[PBEsol ΔSCF on r²SCAN+rVV10 geometries] clean β-Si3N4(10-10) slab, surface Si atom (bonded to 3 N; 0.1 Å below the adsorbate-free surface's top heavy atom) beside intact adsorbed O3, coverage 0.76 per nm² (remark: its lab check passed, but had no case like this; a bond of the surface opens): E_B(Si 2p3/2) (adsorbate-free surface E_vac = 0, calibrated to one experimental line) = 108.35 eV, Si 2p3/2 BE shift from the substrate signal = 1.08 eV